DFT results

Task: estimate the r2SCAN+rVV10 result for EtI adsorbed on amorphous SiO2 with 4.1 OH per nm² (coverage 0.69 per nm², intact) (remark: one small patch, and a learned potential made the glass; the surface is metastable, as it has a lower form).
Answer: closest H···I hydrogen-bonding contact, surface O-H as donor 2.70 Å, largest change in I-C bond length on adsorption 0.025 Å, largest change in d(C–C) from the free to the adsorbed molecule -0.004 Å and largest change in C-H bond length on adsorption 0.002 Å